When CaY2GeO6 (R-3) is calculated with GGA-PBEsol, the lowest zone-centre optic mode frequency (negative when imaginary) is 157.1 cm⁻¹.